First-principles data

Task: estimate the SOGGA result for Au2CdZn (space group P4/mmm) (remark: without LO-TO splitting).
Answer: highest-frequency Γ mode without LO–TO splitting 165 cm⁻¹

Task: estimate the DFT (PBEsol) result for TaRh2Ga (space group P4/mmm).
Answer: volume 14.4 Å³ per atom

Q: What does DFT-LDA give for LaYO3 (space group P-6m2)?
A: The mean electronic dielectric constant ε∞ is 3.651, the direction-averaged n(0) is 1.911 and the double refraction (ne − no) is 0.257.

Task: estimate the DFT (PBEsol) result for SrThBr6 (space group R-3).
Answer: frequency of the lowest Γ-point optical mode (negative values denote imaginary frequencies) 33.12 cm⁻¹, mean electronic dielectric constant ε∞ 3.463, direction-averaged n(0) 1.861 and double refraction (ne − no) 0.008